Calculated properties

Cs2YSb2 [Immm] by r²SCAN → ΔEf -0.74 eV per atom
Ba3VTe4Br [I4/mcm] by PBE → theoretical density 5.30 g/cc, E_coh 3.83 eV per atom, density of states at the Fermi energy 0.10 per eV per atom